Computed values

GeSe in R-3m by HSE06 + SOC → undoped Seebeck coefficient with scattering by density of states (300 K) -5 μV/K, undoped Seebeck coefficient with scattering by density of states (600 K) 35 μV/K, undoped Seebeck coefficient with scattering by density of states (900 K) 49 μV/K
Ag1 Cd2 Ga1 S2 Se2 in Cm, no. 8 by r2SCAN+rVV10 and r2SCAN (remark: signs depend on the cell's orientation) → piezoelectric strain coefficient (d31) -7.0 pC/N, piezoelectric strain coefficient (d32) -4.7 pC/N, piezoelectric strain coefficient (d33) 10.1 pC/N, piezoelectric strain coefficient (d35) 0.0 pC/N
Ag2 Be1 S4 Si1 in I-4, no. 82, at 300 K by r2SCAN meta-GGA → frequency below which heat is carried (50%) 41 cm-1, frequency below which heat is carried (90%) 227 cm-1
Ca5Ga2As6 in Pbam, holes by r2SCAN + SOC (remark: The undoped crystal's own electrons and holes change the coefficient by 10 μV/K or more up to 10¹⁹ per cm³ at 600 K and up to 10²⁰ at 900 K, and the second set's often at heavier doping and lower temperature too. Those values, of which some even have their sign reversed, hang on the gap, and on giving electrons and holes the same relaxation time. r2SCAN usually makes a gap too narrow. HSE06 gives these bands a gap of 0.69 eV) → Seebeck coefficient at 300 K (doping 1e+18 per cm³) 545 μV/K, Seebeck coefficient at 300 K (doping 1e+19 per cm³) 349 μV/K, Seebeck coefficient at 300 K (doping 1e+20 per cm³) 158 μV/K, Seebeck coefficient at 300 K (doping 1e+21 per cm³) 12 μV/K